Computed values

Ag4BaAs2 (R-3m)
functional: PBEsol
formation energy: -0.3 eV/atom